Q: What does r2SCAN give for intermetallic Co2MoAl in P4/mmm, no. 123?
A: The volume-normalized absorption cross section of a small nanosphere in water (400–700 nm) is 10 μm²/μm³ and the volume-normalized absorption cross section of a small nanosphere in water (700–1350 nm) is 4.1 μm²/μm³.

Q: What does r2SCAN give for Ta2Pd9Te (tantalum palladium telluride) in P4/mmm, no. 123?
A: The volume-normalized absorption cross section of a small nanosphere in water (400–700 nm) is 9.6 μm²/μm³ and the volume-normalized absorption cross section of a small nanosphere in water (700–1350 nm) is 2.7 μm²/μm³.

Task: estimate the r2SCAN result for Pd4Ag3Al in I4/mmm.
Answer: volume-normalized absorption cross section of a small nanosphere in water (400–700 nm) 21 μm²/μm³ and volume-normalized absorption cross section of a small nanosphere in water (700–1350 nm) 5.2 μm²/μm³

Q: What does r2SCAN give for AgPdSe3 (silver palladium selenide) in C2/m, no. 12?
A: The volume-normalized absorption cross section of a small nanosphere in water (400–700 nm) is 24 μm²/μm³ and the volume-normalized absorption cross section of a small nanosphere in water (700–1350 nm) is 5.3 μm²/μm³.

Q: What does r2SCAN give for intermetallic LaPtCuAl2 in P4/nmm, no. 129?
A: The volume-normalized absorption cross section of a small nanosphere in water (400–700 nm) is 27 μm²/μm³ and the volume-normalized absorption cross section of a small nanosphere in water (700–1350 nm) is 4.8 μm²/μm³.

Task: estimate the r2SCAN result for BiPd2O4 in I41/a.
Answer: volume-normalized absorption cross section of a small nanosphere in water (400–700 nm) 9.9 μm²/μm³ and volume-normalized absorption cross section of a small nanosphere in water (700–1350 nm) 8.4 μm²/μm³

Q: What does r2SCAN give for intermetallic ZrPtAu in Cmcm, no. 63?
A: The volume-normalized absorption cross section of a small nanosphere in water (400–700 nm) is 9.0 μm²/μm³ and the volume-normalized absorption cross section of a small nanosphere in water (700–1350 nm) is 5.6 μm²/μm³.

Q: What does r2SCAN give for BaZn2Al3 in P6/mmm?
A: The volume-normalized absorption cross section of a small nanosphere in water (400–700 nm) is 12 μm²/μm³ and the volume-normalized absorption cross section of a small nanosphere in water (700–1350 nm) is 4.7 μm²/μm³.

Task: estimate the r2SCAN result for intermetallic Zr2CrZn in P4/mmm, no. 123.
Answer: volume-normalized absorption cross section of a small nanosphere in water (400–700 nm) 13 μm²/μm³ and volume-normalized absorption cross section of a small nanosphere in water (700–1350 nm) 4.6 μm²/μm³

Task: estimate the r2SCAN result for intermetallic La6GaAl2 in Immm, no. 71.
Answer: volume-normalized absorption cross section of a small nanosphere in water (400–700 nm) 19 μm²/μm³ and volume-normalized absorption cross section of a small nanosphere in water (700–1350 nm) 4.5 μm²/μm³

Q: What does r2SCAN give for intermetallic Mg3Au3Al2 in P6_3/mcm, no. 193?
A: The volume-normalized absorption cross section of a small nanosphere in water (400–700 nm) is 12 μm²/μm³ and the volume-normalized absorption cross section of a small nanosphere in water (700–1350 nm) is 2.6 μm²/μm³.

Task: estimate the r2SCAN result for B2 TiOs in Pm-3m.
Answer: volume-normalized absorption cross section of a small nanosphere in water (400–700 nm) 5.1 μm²/μm³ and volume-normalized absorption cross section of a small nanosphere in water (700–1350 nm) 1.4 μm²/μm³

Task: estimate the r2SCAN result for intermetallic MnCu4Ga in Cmmm, no. 65.
Answer: volume-normalized absorption cross section of a small nanosphere in water (400–700 nm) 20 μm²/μm³ and volume-normalized absorption cross section of a small nanosphere in water (700–1350 nm) 5.5 μm²/μm³

Task: estimate the r2SCAN result for Hf4IrAu in P4/mmm.
Answer: volume-normalized absorption cross section of a small nanosphere in water (400–700 nm) 13 μm²/μm³ and volume-normalized absorption cross section of a small nanosphere in water (700–1350 nm) 5.4 μm²/μm³

Task: estimate the r2SCAN result for YZr2Ti2 in P4/mbm.
Answer: volume-normalized absorption cross section of a small nanosphere in water (400–700 nm) 13 μm²/μm³ and volume-normalized absorption cross section of a small nanosphere in water (700–1350 nm) 4.0 μm²/μm³

Task: estimate the r2SCAN result for Y5In2O2 (yttrium indium oxide) in Imma, no. 74.
Answer: volume-normalized absorption cross section of a small nanosphere in water (400–700 nm) 19 μm²/μm³ and volume-normalized absorption cross section of a small nanosphere in water (700–1350 nm) 5.7 μm²/μm³

Q: What does r2SCAN give for intermetallic YPd4AuAl2 in I4/mmm, no. 139?
A: The volume-normalized absorption cross section of a small nanosphere in water (400–700 nm) is 15 μm²/μm³ and the volume-normalized absorption cross section of a small nanosphere in water (700–1350 nm) is 5.9 μm²/μm³.

Q: What does r2SCAN give for CaS3Sb in Pnma, no. 62?
A: The volume-normalized absorption cross section of a small nanosphere in water (400–700 nm) is 12 μm²/μm³ and the volume-normalized absorption cross section of a small nanosphere in water (700–1350 nm) is 6.4 μm²/μm³.

Task: estimate the r2SCAN result for Nb5H4 (niobium hydride) in I4/m, no. 87.
Answer: volume-normalized absorption cross section of a small nanosphere in water (400–700 nm) 12 μm²/μm³ and volume-normalized absorption cross section of a small nanosphere in water (700–1350 nm) 4.5 μm²/μm³

Task: estimate the r2SCAN result for Pt2B (platinum boride) in Fddd, no. 70.
Answer: volume-normalized absorption cross section of a small nanosphere in water (400–700 nm) 17 μm²/μm³ and volume-normalized absorption cross section of a small nanosphere in water (700–1350 nm) 4.7 μm²/μm³

Q: What does r2SCAN give for zeta′-Au5Sn?
A: The volume-normalized absorption cross section of a small nanosphere in water (400–700 nm) is 20 μm²/μm³ and the volume-normalized absorption cross section of a small nanosphere in water (700–1350 nm) is 2.7 μm²/μm³.

Task: estimate the r2SCAN result for HfZr4N6 in Cmcm.
Answer: volume-normalized absorption cross section of a small nanosphere in water (400–700 nm) 12 μm²/μm³ and volume-normalized absorption cross section of a small nanosphere in water (700–1350 nm) 16 μm²/μm³

Task: estimate the r2SCAN result for face-centered cubic Au.
Answer: volume-normalized absorption cross section of a small nanosphere in water (400–700 nm) 33 μm²/μm³ and volume-normalized absorption cross section of a small nanosphere in water (700–1350 nm) 0.59 μm²/μm³

Task: estimate the r2SCAN result for intermetallic YMg14Ga in P-6m2, no. 187.
Answer: volume-normalized absorption cross section of a small nanosphere in water (400–700 nm) 9.4 μm²/μm³ and volume-normalized absorption cross section of a small nanosphere in water (700–1350 nm) 1.9 μm²/μm³